First-principles data

Q: What does r2SCAN on r2SCAN+rVV10 geometries give for a surface O atom (bonded to H and Ti, and to Ti of the adsorbate; donating an H bond to O; 0.3 Å above the adsorbate-free surface's top heavy atom) beside the adsorbed product of the step O-Ti(OtBu)3* + H2O → O-Ti(OH)(OtBu)2* + tBuOH (earlier: Ti(OtBu)4 binds at O-H and loses OtBu as tBuOH) on hydroxylated anatase TiO2 (001) facet with 4.7 singly coordinated OH groups per nm² (areal coverage of 0.78 per square nanometer) (remark: the real surface's full reconstruction is left out; the product may have lower forms)?
A: The Bader charge of O (ground state) is -1.30 e and the Bader charge of O (with the core hole, counting its charge) is -0.90 e.

Task: estimate the r²SCAN result for a Sn_Hf-In_Hf pair in baddeleyite-type hafnium oxide (charge -1, atom: O with 2 Hf at 2.12 to 2.24 Å, 1 Sn at 2.14 Å and 1 In at 2.26 Å, 2.1 Å from the defect).
Answer: Bader charge of O (ground state) -1.33 e and change in the Bader charge of O (from the perfect crystal) 0.02 e

Task: estimate the r2SCAN on r2SCAN+rVV10 geometries result for an O atom (in C2H5O; bonded to C, and to Al of the surface; accepting an H bond from O) of reacted EtOH (split into C2H5O (on Al) and H (on O)) on bare non-crystalline Al2O3 (areal coverage of 0.90 per square nanometer) (remark: one small patch, and a learned potential made the glass; other products may be lower).
Answer: Bader charge of O (ground state) -1.37 e, Bader charge of O (with the core hole, counting its charge) -0.77 e and adsorbate's gain of Bader electrons with the core hole (which overstates the charge transfer) 0.17

Q: What does r²SCAN give for Sr on La's site next to Sr on La's site in rhombohedral LaAlO3 (R-3c) (charge 0)?
A: The Bader charge of O (one atom 3.2 Å from the defect's centre) is -1.56 e, the Bader charge of O (mean over 3 atoms 3.3 Å from the defect's centre) is -1.56 e, the Bader charge of O (mean over 4 atoms 4.2 Å from the defect's centre) is -1.57 e, the Bader charge of O (one atom 4.3 Å from the defect's centre) is -1.57 e, the Bader charge of O (one atom 4.4 Å from the defect's centre) is -1.57 e and the Bader charge of O (one atom 5.5 Å from the defect's centre) is -1.56 e.

Q: What does r2SCAN on r2SCAN+rVV10 geometries give for a surface O atom (bonded to 2 Zr, and to Hf of the adsorbate; 0.4 Å below the adsorbate-free surface's top heavy atom) beside the adsorbed product of the step O-H* + O-Hf(NMe2)3* → (O)2Hf(NMe2)2* + HNMe2 (earlier: Hf(NMe2)4 binds at O-H and loses NMe2 as HNMe2) on (-111)-oriented monoclinic ZrO2 after surface hydroxylation (4.5 × 10¹⁴ OH/cm² in bridging sites) (areal coverage of 0.75 per square nanometer) (remark: the product may have lower forms)?
A: The Bader charge of O (ground state) is -1.28 e and the Bader charge of O (with the core hole, counting its charge) is -0.79 e.

Q: What does r2SCAN on r2SCAN+rVV10 geometries give for a surface O atom (bonded to H and Si, and to Hf of the adsorbate; level with the adsorbate-free surface's top heavy atom) beside the adsorbed product of the step O-Hf(NEtMe)3* + AcOH → O-Hf(NEtMe)2(OAc)* + HNEtMe (earlier: Hf(NEtMe)4 binds at O-H and loses NEtMe as HNEtMe) on α-cristobalite SiO2(101) slab with single (Q3) silanols at a coverage of 4.9 nm⁻² (areal coverage of 0.61 per square nanometer) (remark: the product may have lower forms)?
A: The Bader charge of O (ground state) is -1.48 e and the Bader charge of O (with the core hole, counting its charge) is -1.05 e.

Task: estimate the r²SCAN result for Au on Ga's site in β-Ga2O3 (C2/m) (charge -2, on the Ga site with 6 O at 1.94 to 2.07 Å).
Answer: Bader charge of O (one atom 2.2 Å from the defect's centre, the lower in value of 2 sorts there) -1.26 e, Bader charge of O (mean over 2 atoms 2.2 Å from the defect's centre, the higher in value of 2 sorts there) -1.17 e, Bader charge of O (one atom 2.4 Å from the defect's centre) -1.28 e, Bader charge of O (mean over 2 atoms 2.6 Å from the defect's centre) -1.29 e, Bader charge of Ga (mean over 3 atoms 3.0 Å from the defect's centre) 1.88 e and Bader charge of Ga (mean over 2 atoms 3.2 Å from the defect's centre) 2.00 e